{"compound": "glassy HfO2", "system": "reaction Hf-O + HBr → Hf-Br + H-O of one molecule with one Hf-O bond, at one 2.21 Å bond picked for a low transition state, with the attacked Hf bonded to 7 O, and the leaving O to 3 Hf at angles of 93° and 122° to the bond", "method": "PBE0-D3(BJ) on r2SCAN+rVV10 geometries", "remark": "the same calculation in r2SCAN+rVV10 missed its lab check on reaction energies; a learned potential made the glass; other bonds change too; the search is unsure in glasses with a metal; the molecule splits at another bond first; the attacked bond doesn't fully break", "energy of the product minus that of the free molecule plus the empty glass [eV]": 1.08}